At the r2SCAN+rVV10 level, the reaction Mg* + 2 F* + 2 HI(g) → Mg vacancy + MgI2(g) + 2 HF(g) at a top Mg atom (originally bonded to 5 F) on MgF2(110) surface (1.58 nm² slab cell) (remark: this method missed its lab check on which materials etch) shows an overall reaction energy per atom removed of 5.65 eV.